formula & symmetry & system & method & remark & result \\
\hline
monoclinic TiAs$_2$O$_7$ & C2/c & point defect V$_{\mathrm{Ti}}$, at the chemical potential limit most favorable to the defect & r2SCAN with HSE06 band edges & further charges may be stable & formation energy at the VBM for charge state +4 0.88 eV; formation energy at the VBM for charge state +2 3.46 eV; formation energy at the VBM for charge state +1 5.44 eV; formation energy at the VBM for charge state 0 7.32 eV; formation energy at the VBM for charge state -1 10.32 eV; formation energy at the VBM for charge state -2 12.15 eV \\
(010) triclinic MoVFeO$_7$ surface & P-1 & top layer O, then FeO$_4$ & r2SCAN+U & - & energy of occupied surface states above the valence band maximum 0.18 eV; direction-averaged surface stress (tensile positive) 1.1 N/m \\
(01-12) trigonal Mo$_2$ZnBaO$_8$ surface & P-3m1 & top layer 2 O, then O, from the bulk band edges & HSE06 & - & VBM depth below vacuum 8.8 eV \\
monoclinic Bi$_3$AcS$_6$ & P2$_1$/m & point defect Bi$_{\mathrm{S}}$, Wyckoff 2e, fractional coordinates (0.1, 0.25, 0.93), defect formation energy minimized over allowed chemical potentials & r2SCAN+rVV10 with HSE06 band edges & further charges may be stable & formation energy at the VBM for charge state +3 -0.45 eV; formation energy at the VBM for charge state +2 0.47 eV; formation energy at the VBM for charge state +1 0.99 eV; formation energy at the VBM for charge state 0 1.60 eV; formation energy at the VBM for charge state -1 2.44 eV \\
cubic ordered BaZr$_{0.5}$Ti$_{0.5}$O$_3$ & Fm-3m & point defect Mn$_{\mathrm{Zr}}$ & r2SCAN with HSE06 band edges & further charges may be stable & photoluminescence linewidth at 300 K for recombination of a valence-band hole with the defect in charge state -1 0.67 eV \\
sodium hexafluoroscandate & P21/c, #14 & hydrogen in an interstitial position, in the growth that favours it most & r2SCAN with HSE06 band edges & - & formation energy with the Fermi level at midgap 0.80 eV \\
MgSiAs$_{0.233}$P$_{1.767}$ & I-42d & random alloy & HSE06 & - & calculated bandgap energy 1.9 eV \\
(101) orthorhombic SnAuCa surface & Imm2 & top layer a half-occupied layer of Ca, then Ca and 2 Sn & r2SCAN & - & WF 2.5 eV \\